First-principles data

According to r2SCAN + a Boltzmann size-effect model, Cu$_{2}$As (P4/nmm) ((111) surface orientation, in-plane transport direction orthogonal to [1-10], no grain boundaries, purely diffuse surface scattering) (remark: not checked against measurements; its bulk resistivity comes from a calculation that missed its lab check) has an electrical resistivity at T = 295 K for a square cross-section interconnect line with 5 nm width of 43.6 uOhm cm, an electrical resistivity at T = 295 K for a square cross-section interconnect line with 10 nm width of 29.6 uOhm cm and an electrical resistivity at T = 295 K for a square cross-section interconnect line with 20 nm width of 22.7 uOhm cm.